First-principles data

crystal & space group & system & theory & remark & result \\
\hline
elpasolite Rb$_2$NaCrF$_6$(110) surface & - & 11.9 Å film & r2SCAN meta-GGA & - & ionization potential 5.28 eV \\
Mg3SiS & Imma & - & r2SCAN meta-GGA & doubtful: the gap is so narrow that the bands may be crossed or inverted & calculated band gap 0.07 eV \\
Ca5As4P4 & C2/m & (010) surface, 18.1 Å film & DFT (PBEsol) & - & ionization potential 3.70 eV \\
LaTa$_2$N$_4$ & Cmcm, #63 & Lu$_\text{La}$, 1 in 6 & DFT (PBEsol) & - & substitution energy -0.22 eV \\